Simulation summary

Crystal; Space group; Case; Method; Computed minimum direct energy gap [eV]
Cd2Ta2O7 (cadmium pyrotantalate); Fd-3m, cubic; uniaxial [110] strain of +3%, laterally clamped; HSE06@PBE; 3.905